Relaxed structures from a DFT study of the reaction O-SiCl3* + H2O2 → O-SiCl2(OOH)* + HCl (co-reactant's ligand exchange; following O-H* + SiCl4 → O-SiCl3* + HCl; the grafted Si is bonded to one O of the surface) on α-cristobalite SiO2(101) with 4.9 single silanols per nm²

They can include metastable forms, forms that only their symmetry keeps from distorting, and reference structures, such as a clean host or a free molecule. Many lattices were held, and may come from another functional. Learned potentials proposed many of the starting structures, and made any amorphous part.

A slab (2 Cl, 16 H, 66 O and 33 Si atoms), relaxed in r2SCAN+rVV10 with the first 40 atoms held:
117
Lattice="12.8567 0 0 -2.0524 12.6918 0 0 0 25" pbc="T T F"
H 7.08 2.814 6
H 3.353 5.987 6
H -0.375 9.16 6
H 8.755 12.333 6
H 1.73 0.184 6.474
H 10.859 3.357 6.474
H 7.132 6.53 6.474
H 3.405 9.703 6.474
O 5.86 1.102 7.332
O 2.133 4.275 7.332
O 11.262 7.448 7.332
O 7.535 10.621 7.332
Si 6.589 2.542 7.355
Si 2.862 5.715 7.355
Si -0.866 8.888 7.355
Si 8.264 12.061 7.355
Si 2.254 0.294 7.843
O 9.266 0.518 7.774
Si 11.383 3.467 7.843
O 5.539 3.691 7.774
Si 7.656 6.64 7.843
O 1.812 6.864 7.774
Si 3.929 9.813 7.843
O 10.942 10.037 7.774
O 0 2.816 7.898
O 9.129 5.989 7.898
O 5.402 9.162 7.898
O 1.675 12.335 7.898
Si 5.232 0.017 8.345
O 2.383 1.84 8.29
Si 1.505 3.19 8.345
O 11.512 5.013 8.29
Si 10.634 6.363 8.345
O 7.785 8.186 8.29
Si 6.907 9.536 8.345
O 4.058 11.358 8.29
O 7.806 2.577 8.414
O 4.078 5.75 8.414
O 0.351 8.923 8.414
O 9.48 12.096 8.414
Si 1.649 8.064 8.849
Si 9.11 1.721 8.85
O 10.41 2.678 8.863
Si 5.379 4.892 8.852
O 6.679 5.851 8.866
O 2.953 9.02 8.87
Si 10.776 11.238 8.851
O -0.771 12.186 8.869
O 5.255 0.632 9.841
O 1.54 3.835 9.821
O 10.681 7.019 9.815
O 6.895 10.165 9.835
O 8.946 1.149 10.348
O 5.195 4.31 10.349
O 1.44 7.469 10.338
O 10.532 10.667 10.341
O 0.164 2.103 11.227
O 9.212 5.337 11.184
Si 10.002 6.749 11.247
Si 4.627 0.392 11.308
Si 0.891 3.55 11.265
O 5.463 8.535 11.315
Si 6.267 9.948 11.306
O 1.777 11.668 11.288
O -0.163 4.724 11.611
O 8.979 7.946 11.587
O 3.605 1.596 11.654
O 5.275 11.16 11.684
Si 9.451 1.381 11.872
Si 5.698 4.516 11.876
Si 1.923 7.64 11.87
Si 11.056 10.824 11.863
O -0.326 10.168 11.978
O 10.917 0.751 12.112
O 7.173 3.909 12.105
O 3.399 7.025 12.085
O 9.585 2.951 12.234
O 5.808 6.087 12.249
Si 8.717 4.306 12.341
O 2.052 9.206 12.266
Si 1.195 10.57 12.312
O -1.638 12.375 12.288
O 5.777 0.403 12.439
Si 12.47 1.086 12.374
O 2.059 3.602 12.382
O 11.157 6.741 12.379
Si 4.929 7.432 12.373
O 7.458 9.938 12.397
Si -0.394 5.86 12.746
O 8.39 0.645 12.825
Si 3.378 2.751 12.771
O 4.661 3.734 12.84
O 0.885 6.851 12.825
Si 8.758 9.05 12.755
O 10.043 10.032 12.841
Si 5.095 12.308 12.831
O -0.158 1.79 13.827
O 8.929 5.024 13.791
O 1.334 11.207 13.806
O 5.029 8.033 13.894
H 0.743 1.746 14.181
O 2.995 2.111 14.217
H 9.822 4.959 14.16
O -0.754 5.15 14.165
H 5.919 8.199 14.239
O 8.419 8.305 14.16
H -0.395 4.269 14.326
H 8.707 7.388 14.254
O 5.036 11.727 14.325
H 4.314 11.158 14.634
H 3.598 1.5 14.655
H 3.813 8.97 14.844
Si 1.21 10.704 15.33
O 3.496 9.719 15.4
O 2.096 9.346 15.635
Cl -0.672 10.134 15.763
Cl 1.815 12.26 16.48

A slab (2 Cl, 16 H, 66 O and 33 Si atoms), relaxed in r2SCAN+rVV10 with the first 40 atoms held:
117
Lattice="12.8567 0 0 -2.0524 12.6918 0 0 0 25" pbc="T T F"
H 7.08 2.814 6
H 3.353 5.987 6
H -0.375 9.16 6
H 8.755 12.333 6
H 1.73 0.184 6.474
H 10.859 3.357 6.474
H 7.132 6.53 6.474
H 3.405 9.703 6.474
O 5.86 1.102 7.332
O 2.133 4.275 7.332
O 11.262 7.448 7.332
O 7.535 10.621 7.332
Si 6.589 2.542 7.355
Si 2.862 5.715 7.355
Si -0.866 8.888 7.355
Si 8.264 12.061 7.355
Si 2.254 0.294 7.843
O 9.266 0.518 7.774
Si 11.383 3.467 7.843
O 5.539 3.691 7.774
Si 7.656 6.64 7.843
O 1.812 6.864 7.774
Si 3.929 9.813 7.843
O 10.942 10.037 7.774
O 0 2.816 7.898
O 9.129 5.989 7.898
O 5.402 9.162 7.898
O 1.675 12.335 7.898
Si 5.232 0.017 8.345
O 2.383 1.84 8.29
Si 1.505 3.19 8.345
O 11.512 5.013 8.29
Si 10.634 6.363 8.345
O 7.785 8.186 8.29
Si 6.907 9.536 8.345
O 4.058 11.358 8.29
O 7.806 2.577 8.414
O 4.078 5.75 8.414
O 0.351 8.923 8.414
O 9.48 12.096 8.414
Si 9.104 1.719 8.849
Si 5.382 4.895 8.848
Si 10.775 11.238 8.849
O 10.411 2.671 8.866
O 6.682 5.851 8.864
Si 1.65 8.064 8.854
O 2.952 9.022 8.867
O -0.773 12.19 8.869
O 5.248 0.627 9.843
O 1.537 3.794 9.844
O 10.683 7.019 9.815
O 6.927 10.187 9.82
O 8.88 1.149 10.339
O 5.219 4.321 10.35
O 1.458 7.479 10.349
O 10.537 10.656 10.335
O 9.3 5.288 11.201
O 5.476 8.517 11.218
Si 4.635 0.397 11.317
O 0.122 2.129 11.314
Si 0.905 3.544 11.306
Si 10.031 6.733 11.256
Si 6.273 9.927 11.27
O 1.763 11.69 11.323
O -0.112 4.752 11.646
O 8.969 7.895 11.605
O 5.262 11.128 11.641
O 3.637 1.622 11.668
Si 9.423 1.327 11.853
Si 5.749 4.556 11.863
Si 1.962 7.667 11.878
Si 11.052 10.807 11.86
O 10.883 0.652 11.988
O -0.326 10.167 11.98
O 7.214 3.927 12.099
O 3.438 7.052 12.085
O 5.856 6.121 12.235
O 9.591 2.885 12.253
O 2.069 9.234 12.268
Si 1.187 10.58 12.343
O -1.665 12.359 12.296
O 5.803 0.401 12.431
Si 12.401 1.044 12.37
O 2.076 3.566 12.428
Si 8.769 4.27 12.352
O 11.197 6.77 12.377
Si 4.972 7.47 12.353
O 7.446 9.907 12.381
Si 8.747 9.024 12.748
O 8.391 0.583 12.84
Si 3.445 2.788 12.774
O 4.706 3.79 12.833
Si -0.353 5.901 12.764
O 0.931 6.88 12.845
O 10.031 10.007 12.822
Si 5.09 12.25 12.804
O 12.547 1.74 13.834
O 8.988 4.974 13.806
O 5.124 8.149 13.823
O 1.309 11.202 13.838
H 9.892 4.937 14.155
O -0.736 5.217 14.192
H 6.021 8.218 14.178
O 8.404 8.309 14.168
O 3.251 2.153 14.271
H 8.721 7.407 14.297
O 4.976 11.596 14.274
H -0.268 4.412 14.442
H 4.594 10.717 14.367
H 12.609 1.165 14.607
H 2.067 1.001 14.822
H 4.049 2.004 14.788
O 1.542 0.284 15.251
Cl -0.708 9.708 15.446
Si 0.868 10.973 15.369
O 0.546 12.411 16.111
Cl 2.415 10.232 16.44

A slab (2 Cl, 16 H, 66 O and 33 Si atoms), relaxed in r2SCAN+rVV10 with the first 40 atoms held:
117
Lattice="12.8567 0 0 -2.0524 12.6918 0 0 0 25" pbc="T T F"
H 7.08 2.814 6
H 3.353 5.987 6
H -0.375 9.16 6
H 8.755 12.333 6
H 1.73 0.184 6.474
H 10.859 3.357 6.474
H 7.132 6.53 6.474
H 3.405 9.703 6.474
O 5.86 1.102 7.332
O 2.133 4.275 7.332
O 11.262 7.448 7.332
O 7.535 10.621 7.332
Si 6.589 2.542 7.355
Si 2.862 5.715 7.355
Si -0.866 8.888 7.355
Si 8.264 12.061 7.355
Si 2.254 0.294 7.843
O 9.266 0.518 7.774
Si 11.383 3.467 7.843
O 5.539 3.691 7.774
Si 7.656 6.64 7.843
O 1.812 6.864 7.774
Si 3.929 9.813 7.843
O 10.942 10.037 7.774
O 0 2.816 7.898
O 9.129 5.989 7.898
O 5.402 9.162 7.898
O 1.675 12.335 7.898
Si 5.232 0.017 8.345
O 2.383 1.84 8.29
Si 1.505 3.19 8.345
O 11.512 5.013 8.29
Si 10.634 6.363 8.345
O 7.785 8.186 8.29
Si 6.907 9.536 8.345
O 4.058 11.358 8.29
O 7.806 2.577 8.414
O 4.078 5.75 8.414
O 0.351 8.923 8.414
O 9.48 12.096 8.414
Si 1.65 8.065 8.848
Si 9.11 1.721 8.85
O 10.409 2.679 8.863
Si 5.38 4.892 8.852
O 6.679 5.851 8.866
O 2.953 9.02 8.871
Si 10.776 11.238 8.85
O -0.771 12.187 8.869
O 5.258 0.634 9.84
O 1.536 3.833 9.824
O 10.677 7.021 9.814
O 6.895 10.169 9.833
O 8.949 1.14 10.345
O 5.198 4.307 10.348
O 1.444 7.47 10.337
O 10.536 10.661 10.339
O 0.157 2.112 11.242
O 9.211 5.343 11.191
Si 10 6.755 11.249
Si 4.63 0.397 11.307
Si 0.892 3.555 11.272
O 5.474 8.537 11.319
Si 6.269 9.954 11.304
O 1.776 11.675 11.287
O -0.154 4.736 11.622
O 8.978 7.953 11.593
O 3.609 1.602 11.651
O 5.272 11.163 11.682
Si 9.455 1.376 11.867
Si 5.704 4.514 11.874
Si 1.933 7.646 11.868
Si 11.063 10.822 11.859
O -0.32 10.165 11.977
O 10.919 0.742 12.114
O 7.178 3.905 12.106
O 3.408 7.029 12.083
O 9.592 2.948 12.215
O 5.816 6.085 12.241
Si 8.723 4.301 12.34
O 2.065 9.213 12.258
Si 1.2 10.572 12.309
O -1.629 12.375 12.275
O 5.777 0.405 12.441
Si 12.47 1.08 12.379
O 2.063 3.603 12.388
O 11.16 6.752 12.376
Si 4.94 7.43 12.371
O 7.465 9.957 12.39
Si -0.389 5.878 12.749
O 8.391 0.648 12.823
Si 3.383 2.753 12.772
O 4.665 3.737 12.84
O 0.893 6.865 12.827
Si 8.758 9.063 12.754
O 10.051 10.034 12.842
Si 5.097 12.31 12.831
O -0.16 1.76 13.841
O 8.939 5 13.798
O 1.339 11.205 13.804
O 5.042 8.024 13.896
H 0.741 1.718 14.193
O 3.01 2.108 14.218
H 9.836 4.94 14.158
O -0.762 5.19 14.177
H 5.934 8.185 14.238
O 8.399 8.331 14.162
H 8.73 7.435 14.294
O 5.043 11.729 14.324
H -0.333 4.358 14.404
H 3.615 1.493 14.647
H 4.326 11.154 14.635
H 3.83 8.965 14.845
Si 1.227 10.702 15.329
O 3.511 9.714 15.399
O 2.11 9.341 15.629
Cl -0.651 10.135 15.779
Cl 1.844 12.256 16.475

A slab (2 Cl, 16 H, 66 O and 33 Si atoms), relaxed in r2SCAN+rVV10 with the first 40 atoms held:
117
Lattice="12.8567 0 0 -2.0524 12.6918 0 0 0 25" pbc="T T F"
H 7.08 2.814 6
H 3.353 5.987 6
H -0.375 9.16 6
H 8.755 12.333 6
H 1.73 0.184 6.474
H 10.859 3.357 6.474
H 7.132 6.53 6.474
H 3.405 9.703 6.474
O 5.86 1.102 7.332
O 2.133 4.275 7.332
O 11.262 7.448 7.332
O 7.535 10.621 7.332
Si 6.589 2.542 7.355
Si 2.862 5.715 7.355
Si -0.866 8.888 7.355
Si 8.264 12.061 7.355
Si 2.254 0.294 7.843
O 9.266 0.518 7.774
Si 11.383 3.467 7.843
O 5.539 3.691 7.774
Si 7.656 6.64 7.843
O 1.812 6.864 7.774
Si 3.929 9.813 7.843
O 10.942 10.037 7.774
O 0 2.816 7.898
O 9.129 5.989 7.898
O 5.402 9.162 7.898
O 1.675 12.335 7.898
Si 5.232 0.017 8.345
O 2.383 1.84 8.29
Si 1.505 3.19 8.345
O 11.512 5.013 8.29
Si 10.634 6.363 8.345
O 7.785 8.186 8.29
Si 6.907 9.536 8.345
O 4.058 11.358 8.29
O 7.806 2.577 8.414
O 4.078 5.75 8.414
O 0.351 8.923 8.414
O 9.48 12.096 8.414
Si 9.104 1.719 8.85
Si 1.649 8.064 8.847
Si 10.777 11.235 8.841
O 10.409 2.672 8.866
Si 5.38 4.894 8.857
O 6.682 5.85 8.865
O 2.952 9.022 8.868
O -0.775 12.19 8.868
O 5.244 0.638 9.837
O 1.548 3.832 9.824
O 10.649 7.015 9.824
O 6.955 10.186 9.82
O 8.9 1.135 10.34
O 1.442 7.475 10.337
O 10.57 10.6 10.313
O 5.205 4.339 10.364
Si 4.648 0.458 11.324
O 0.078 2.257 11.311
Si 0.916 3.636 11.29
O 9.283 5.382 11.33
Si 10.05 6.804 11.306
O 5.528 8.545 11.271
Si 6.328 9.952 11.282
O 1.812 11.733 11.396
O -0.08 4.862 11.614
O 5.314 11.161 11.625
O 3.636 1.667 11.655
O 9.052 8.021 11.678
Si 9.451 1.349 11.848
Si 2.006 7.67 11.84
Si -1.728 10.88 11.801
Si 5.735 4.547 11.886
O 10.915 0.683 12.008
O 3.477 7.036 11.99
O -0.271 10.206 11.993
O -1.577 12.462 12.047
O 7.204 3.909 12.074
O 9.597 2.914 12.207
O 2.148 9.243 12.202
Si 12.448 1.094 12.313
O 5.865 6.111 12.279
O 5.852 0.484 12.401
O 2.087 3.641 12.402
Si 8.742 4.278 12.395
O 11.253 6.858 12.386
Si 4.994 7.465 12.359
O 7.498 9.975 12.396
Si 1.258 10.572 12.355
Si 3.42 2.803 12.802
Si -0.309 5.976 12.765
Si 8.842 9.17 12.803
Si 5.106 12.291 12.762
O 8.436 0.588 12.851
O 4.698 3.786 12.863
O 0.992 6.934 12.861
O 10.1 10.206 12.861
O -0.179 1.648 13.829
O 8.874 4.848 13.905
O 5.178 8.067 13.857
O 1.378 11.059 13.914
H 4.939 8.987 14.024
H 9.764 5.028 14.234
O -0.675 5.283 14.191
O 4.88 11.476 14.154
O 3.229 2.141 14.267
O 8.74 8.6 14.311
H 2.362 1.753 14.437
H 12.575 0.991 14.532
H -0.171 4.509 14.46
H 7.968 8.072 14.538
O -0.856 11.905 14.71
H 4.371 11.902 14.849
H 10.328 11.058 14.938
Si 0.396 10.928 15.182
Cl -0.268 9.049 15.482
O 10.778 11.733 15.485
Cl 1.331 11.618 16.827
